Computed values

When a substitutional O impurity at the P site (O_P) in BP (space group R3m) (1 in 25) is calculated with LDA (remark: doubtful), the net spin moment of the cell is 0.478 μB and the largest spin moment on one atom is 0.016 μB.